First-principles data

We ran PBE0-D3(BJ) on gaseous CH3N(CH3)CHCH2 and found that its shortest C-H distance is 1.080 Å, its longest C-H distance is 1.10 Å, its C-C distance is 1.34 Å, its shortest C-N distance is 1.370 Å and its longest C-N distance is 1.44 Å.
We ran PBE0-D3(BJ) on gaseous MeCpH (MeCpH: 1-methylcyclopentadiene) and found that its shortest C-H distance is 1.080 Å, its longest C-H distance is 1.10 Å, its shortest C-C distance is 1.340 Å and its longest C-C distance is 1.50 Å.
When gaseous Htriaz⁺ (doublet, rearranged, cation of: 1,3-diisopropyltriazene) is calculated with ωB97X-D3(BJ) (remark: the ion is at best metastable), the shortest C-H distance is 1.099 Å, the shortest C-C distance is 1.495 Å, the shortest C-N distance is 1.332 Å, the shortest N-N distance is 1.297 Å and the shortest N-H distance is 1.016 Å.
We ran PBE0-D3(BJ) on gaseous CH3CHO and found that its shortest C-H distance is 1.090 Å, its longest C-H distance is 1.11 Å, its C-C distance is 1.49 Å and its C-O distance is 1.20 Å.
When gaseous cyclo[C(CH3)CH2CH2CH2CH2CH] is calculated with PBE0-D3(BJ), the shortest C-H distance is 1.090 Å, the longest C-H distance is 1.10 Å, the shortest C-C distance is 1.330 Å and the longest C-C distance is 1.52 Å.
We ran ωB97X-D3(BJ) on gaseous CH2I2⁻ (doublet, in loosely held pieces, anion of: diiodomethane) and found that its shortest C-H distance is 1.079 Å and its shortest C-I distance is 2.039 Å.
When gaseous tBu-amd⁺ (singlet, rearranged, cation of: the neutral radical of the N,N'-di-tert-butylacetamidinato ligand) is calculated with ωB97X-D3(BJ), the shortest C-H distance is 1.096 Å, the shortest C-C distance is 1.491 Å and the shortest C-N distance is 1.241 Å.
When gaseous Me2SO2⁻ (doublet, in loosely held pieces, anion of: dimethyl sulfone) is calculated with ωB97X-D3(BJ) (remark: the ion is at best metastable), the shortest C-H distance is 1.083 Å, the shortest S-C distance is 1.834 Å and the shortest S-O distance is 1.497 Å.